Calculated properties

compound  space group  case  functional  average volume per atom [Å³/atom]
Zr2Ti2GeSi  P4mm, no. 99  biaxial ε∥ = +1%, (001) plane  PET-OMat-S (machine-learned potential)  18
YNbSi  P4/nmm  -  DFT (r2SCAN)  21